Calculated properties

| formula | space group | functional | lowest optical phonon at the zone centre (negative if imaginary) [cm⁻¹] |
|---|---|---|---|
| MoNTi | I4_1md, no. 109 | MACE-MPA-0 (machine-learned potential) | 125.8 |
| BiGe2SbTe5 | Cm, no. 8 | PBEsol | -45.02 |
| BiSSbTe2 | R3m, no. 160 | LDA | 49.58 |
| IrO4Ti | Cmmm, no. 65 | vdW-DF-cx | 12.04 |